Within r2SCAN+U, Cu1 Mg32 O40 V7 (P4/m) is found to have an atomic volume of 9.5 Å³ per atom.
Within r2SCAN meta-GGA, Mg4Ta5C8 (Immm) is found to have an atomic volume of 12.0 Å³ per atom.
Cu3 O4 V1 (I-42m) was studied in HSE06+D3, where its atomic volume equals 11.4 Å³ per atom.
BeGaSiN3 (P21) was studied in HSE06 hybrid DFT, where its atomic volume equals 9.3 Å³ per atom.
Within HSE06 hybrid DFT, B3 Ba3 Ca1 K1 N6 (R-3m) is found to have an atomic volume of 17.4 Å³ per atom.
Al14 K1 Te2 Th6 Y2 (R-3m) was studied in r2SCAN meta-GGA, where its atomic volume equals 25.2 Å³ per atom.
Within r2SCAN meta-GGA, Ba2Ag6As5 (I4/mmm) is found to have an atomic volume of 22.8 Å³ per atom.
Se1 Si1 (Cmc2_1) was studied in vdW-DF-cx, where its atomic volume equals 23.7 Å³ per atom.
Within r2SCAN meta-GGA, Hf24 O64 Po1 Si7 (C2) is found to have an atomic volume of 10.7 Å³ per atom.
Within r2SCAN+rVV10, Ag18 Ba3 Rb2 (R-3m) is found to have an atomic volume of 24.4 Å³ per atom.
Within r2SCANh, Sr12PbBi5PtSc5O36 (P1) is found to have an atomic volume of 13.7 Å³ per atom.
Within r2SCAN+U, Ni1 O8 Pt3 Zn1 (R-3m) is found to have an atomic volume of 12.2 Å³ per atom.